First-principles data

a learned potential (on structures that it relaxed and DFT didn't) gives pyrochlore Y2V2O7 (ion: O, by: vacancy, directions: 3) a MLIP migration energy for three-dimensional vacancy-mediated O diffusion of 0.22 eV.
HSE06 predicts that Cd2ZnSe3 in Cmc21, no. 36 has an atomic volume of 26.9 Å3/atom.
rev-vdW-DF2 gives TiSe3 in P21/m a ρ of 5.55 g/cm3, a ΔE vs. competing phases of 8 meV/atom and a N(E_F) of 0.26 per eV per atom.
r2SCAN+rVV10 predicts that a (011) slab of kotoite (Mg3(BO3)2) has a γ_surf of 1.09 J m⁻².
r2SCAN+rVV10 gives the (0001) surface of RbLa2Te3 in P63/mmc a work function φ of 1.38 eV.
r2SCAN predicts that Cs2NaGe3As in P213, no. 198 has a calculated direct band gap of 2.00 eV and a calculated SOC-corrected band gap of 1.95 eV.
PBEsol predicts that A15 Mo3Ir has a ρ of 13.23 g/cm3, a ΔE vs. competing phases of 71 meV/atom and a N(E_F) of 1.22 per eV per atom.
r2SCAN gives the (001) surface of KInH4 in Pnma a VBM depth below vacuum of 6.44 eV.
HSE06 gives (NH4)4KMgZn6In2F21 in C2, no. 5 a calculated direct band gap of 4.91 eV and a calculated SOC-corrected band gap of 4.70 eV.
r2SCAN+rVV10 gives 3R-NbS2 a ρ of 4.41 g/cm3, a ΔE vs. competing phases of -2 meV/atom and an E_coh per atom of 5.51 eV/atom. Measurements on it find a density of 4.4 g/cm³ (rhombohedral, 298 K). Measurements on NbS2 (phase not stated) find a cohesive energy of 5.68 eV per atom.
r2SCAN gives the Pd4AgHg3(112) surface in P4/mmm, no. 123 a work function φ of 4.56 eV.
r2SCAN gives the (10-12) surface of YRh5 in P6/mmm a γ_surf of 2.05 J m⁻².